First-principles data

Bi7Cu8AuP16Se48 (space group C2, No. 5) | HSE06+D3 | ρ: 5.65 g/cm3 | E_hull (compound itself excluded from the hull): 12 meV per atom
TiSiTe4 (space group Cmc21, No. 36) | r2SCAN+rVV10 | ρ: 5.86 g/cm3 | E_hull (compound itself excluded from the hull): 46 meV per atom | cohesive energy: 3.68 eV atom⁻¹